First-principles data

| Compound | Method | Length of the breaking Mo-C bond in the transition state [Å] | Absolute value of the transition-state imaginary frequency, frozen slab [1/cm] | Total net Bader charge of the adsorbed species in the TS geometry [e] | ZPE correction to Ea,fwd [eV] |
|---|---|---|---|---|---|
| Mo(C6H6)_ads → Mo_ads + C6H6_ads on molybdenum (110) | rev-vdW-DF2 | 3.29 | 59 | -1.02 | 0.02 |